Simulation summary

- Ba2ZrS4 (I4/mmm): r²SCAN net moment 0.00 μB/atom
- Li3VO4 (P-43m), temperature: 300: r²SCAN lattice thermal conductivity in its best direction at 300 K by the Boltzmann equation in r2SCAN 19.32 W/(m K), lattice thermal conductivity in its worst direction at 300 K by the Boltzmann equation in r2SCAN 19.32 W/(m K), ratio of the best direction's lattice thermal conductivity to the worst's at 300 K by the Boltzmann equation in r2SCAN 1.00, mean lattice thermal conductivity with one isotope of each element at 300 K by the Boltzmann equation in r2SCAN 19.59 W/(m K), mean width of the phonons, as a share of their frequency, at 300 K by the Boltzmann equation in r2SCAN 1.1 %, share of the lattice thermal conductivity that is tunnelling between modes at 300 K by the Boltzmann equation in r2SCAN 3 %
- CaGaSi (P-6m2): r2SCAN+rVV10 energy above competing phases 5 meV/atom
- KCrO2 (potassium chromite) (R-3m): r2SCAN+U density 4.26 g/cm³, energy above competing phases -66 meV/atom
- PtTe (P6_3/mmc): r2SCAN+rVV10, for the best-conducting or the mean polarisation energy of the lowest plasmon for the best-conducting or the mean polarisation 12.90 eV
- rhombohedral Ba2BiTaO6: r²SCAN net moment 0.00 μB/atom
- CuBeScS3 (R3m), temperature: 300: Boltzmann equation in PET-MAD (on a structure that the potential relaxed and DFT didn't) free path beyond which half of the heat is carried at 300 K by the Boltzmann equation in a learned potential 37.6 nm
- K3Hg6Sn4F23 (C2/m): r²SCAN energy of formation -2.36 eV/atom
- MgTa3C4 (Pm-3m): GGA-PBEsol logarithmic mean energy of the phonons that couple 29.5 meV, London penetration depth without defects 48 nm, coherence length without defects 127 nm, spread of the superconducting gap over the Fermi surface 69 %, product of λ and the phonons' mean square energy 1326 meV²
- HoCuPF (P4/nmm), temperature: 300, doping: 20: a relaxation time of 10 fs in r2SCAN with spin-orbit coupling peak power factor with holes at 300 K for 10 fs 8.6 μW/(cm K²)
- NbIrSn (F-43m): PET-OMAD, Reuss's bound at 300 K (on a structure that the potential relaxed and DFT didn't) Reuss bulk modulus at 300 K by a learned potential 172 GPa
- BiP (Cmc21): LDA net moment 0.00 μB/atom
- Ca2Pt2Cd (Immm): r2SCAN, from the optical spectrum plasma energy of the free electrons 5.05 eV
- ZrBeSiAs (P4/nmm): r²SCAN energy of formation -0.51 eV/atom
- LiMg3In2 (P4/mmm): GGA-PBEsol resistivity at 300 K of a square wire 8 nm wide 13.0 μΩ cm
- Li2GeTe2 (Cm), no spin: r2SCAN+rVV10 volume 24.6 Å³/atom